## ScSbTe<sub>3</sub> (Fddd, No. 70), temperature: 300
derived from AMSET without the carriers' screening of phonons (r2SCAN's bands fitted to HSE06's, with spin-orbit coupling), and from the phonons' Boltzmann equation (r2SCAN) results
peak figure of merit with holes at 600 K for the lattice scaled from 300 K: 0.39

## Rb-Tl-Ga-Sn compound Rb<sub>2</sub>TlGaSn<sub>4</sub> (Cc, No. 9), temperature: 300
derived from AMSET without the carriers' screening of phonons (r2SCAN's bands fitted to HSE06's, with spin-orbit coupling), and from the phonons' Boltzmann equation (r2SCAN) results
peak figure of merit with holes at 600 K for the lattice scaled from 300 K: 1.94

## ordered Hg<sub>0.5</sub>Zn<sub>0.5</sub>Te (I-42d, No. 122), temperature: 300
derived from AMSET without the carriers' screening of phonons (r2SCAN's bands fitted to HSE06's, with spin-orbit coupling), and from the phonons' Boltzmann equation (r2SCAN) results
peak figure of merit with holes at 600 K for the lattice scaled from 300 K: 0.86

## Cu<sub>2</sub>HgZn<sub>2</sub>Si<sub>2</sub>Te<sub>8</sub> (P-4, No. 81), temperature: 600, bands: hse06, carriers: holes, doping: 19
derived from AMSET without the carriers' screening of phonons (r2SCAN's bands fitted to HSE06's, with spin-orbit coupling), and from the phonons' Boltzmann equation (r2SCAN) results
peak figure of merit with holes at 600 K for the lattice scaled from 300 K: 0.56

## barium tin sulfide (BaSn<sub>7</sub>S<sub>8</sub>) (Cm, No. 8), temperature: 300
derived from AMSET without the carriers' screening of phonons (r2SCAN's bands fitted to HSE06's, with spin-orbit coupling), and from the phonons' Boltzmann equation (r2SCAN+rVV10) results
peak figure of merit with holes at 600 K for the lattice scaled from 300 K: 0.4

## Au3TaTe4 (P-43m), temperature: 300
derived from AMSET without the carriers' screening of phonons (r2SCAN's bands fitted to HSE06's, with spin-orbit coupling), and from the phonons' Boltzmann equation (r2SCAN+rVV10) results
peak figure of merit with holes at 600 K for the lattice scaled from 300 K: 1.03

## Li-Ti-Pt-In compound LiTiPtIn (F-43m, No. 216), temperature: 300
derived from AMSET without the carriers' screening of phonons (r2SCAN's bands fitted to HSE06's, with spin-orbit coupling), and from the phonons' Boltzmann equation (r2SCAN) results
peak figure of merit with holes at 600 K for the lattice scaled from 300 K: 1.14

## Ru-Zn-In-Sn compound Ru<sub>2</sub>ZnIn<sub>4</sub>Sn (P4<sub>2</sub>/m, No. 84), temperature: 600, bands: hse06, carriers: holes, doping: 19
derived from AMSET without the carriers' screening of phonons (r2SCAN's bands fitted to HSE06's, with spin-orbit coupling), and from the phonons' Boltzmann equation (r2SCAN) results
peak figure of merit with holes at 600 K for the lattice scaled from 300 K: 0.84

## stannite-type Ag<sub>2</sub>ZnSnS<sub>4</sub>
derived from AMSET without the carriers' screening of phonons (r2SCAN's bands fitted to HSE06's, with spin-orbit coupling), and from the phonons' Boltzmann equation (r2SCAN) results
peak figure of merit with holes at 600 K for the lattice scaled from 300 K: 0.67

## Ag<sub>2</sub>SiTe<sub>3</sub> (Cmc2<sub>1</sub>, No. 36), temperature: 300
derived from AMSET without the carriers' screening of phonons (r2SCAN's bands fitted to HSE06's, with spin-orbit coupling), and from the phonons' Boltzmann equation (r2SCAN+rVV10) results
peak figure of merit with holes at 600 K for the lattice scaled from 300 K: 1.40

## copper gold tantalum telluride (Cu<sub>3</sub>Au<sub>3</sub>Ta<sub>2</sub>Te<sub>8</sub>) (R3m, No. 160), temperature: 300
derived from AMSET without the carriers' screening of phonons (r2SCAN's bands fitted to HSE06's, with spin-orbit coupling), and from the phonons' Boltzmann equation (r2SCAN) results
peak figure of merit with holes at 600 K for the lattice scaled from 300 K: 1.22

## lithium copper tantalum telluride (LiCu<sub>2</sub>TaTe<sub>4</sub>) (P-42m, No. 111), temperature: 300
derived from AMSET without the carriers' screening of phonons (r2SCAN's bands fitted to HSE06's, with spin-orbit coupling), and from the phonons' Boltzmann equation (r2SCAN+rVV10) results
peak figure of merit with holes at 600 K for the lattice scaled from 300 K: 0.38

## SrPb4Se5 (I4/m), temperature: 600, bands: hse06, carriers: holes, doping: 19
derived from AMSET without the carriers' screening of phonons (r2SCAN's bands fitted to HSE06's, with spin-orbit coupling), and from the phonons' Boltzmann equation (r2SCAN+rVV10) results
peak figure of merit with holes at 600 K for the lattice scaled from 300 K: 0.99

## CuAgP4 (P21/c), temperature: 300
derived from AMSET without the carriers' screening of phonons (r2SCAN's bands fitted to HSE06's, with spin-orbit coupling), and from the phonons' Boltzmann equation (r2SCAN) results
peak figure of merit with holes at 600 K for the lattice scaled from 300 K: 2.21

## radium tantalum niobium selenide (RaTaNbSe<sub>4</sub>) (Pbcm, No. 57)
derived from AMSET without the carriers' screening of phonons (r2SCAN's bands fitted to HSE06's, with spin-orbit coupling), and from the phonons' Boltzmann equation (r2SCAN) results
peak figure of merit with holes at 600 K for the lattice scaled from 300 K: 0.46